Simulation summary

- Al3BGaP5 [Cm, No. 8]: r2SCAN formation energy -0.53 eV per atom
- HfNZr2(11-20) [R-3m, No. 166], film thickness 4.8 Å: LDA work function 2.87 eV
- Ba2ScTiO6 [Fm-3m]: HSE06 volume 13.5 Å³ per atom
- Ga5NiPdSr [Imm2, No. 44]: HSE12s density of states within about 0.2 eV of the Fermi level 0.237 states/eV per atom
- B8 AlP, Si_P, 6.25% Si substitution: r2SCAN density of states within about 0.4 eV of the Fermi level 0.198 states/eV per atom
- FIrS [P3m1, No. 156], free-standing 2D crystal, 4-layer slab: MS2 (remark: doubtful) ionization potential 3.97 eV
- La3AuZn2, (110) film, about 8 Å thick: PBEsol lattice constant a 5.262 Å, lattice constant b 10.97 Å, mean distance to the nearest neighbour 3.106 Å, height between the outermost atoms 5.183 Å
- Cr2RhN [P-6m2]: SOGGA density of states within about 0.4 eV of the Fermi level 0.879 states/eV per atom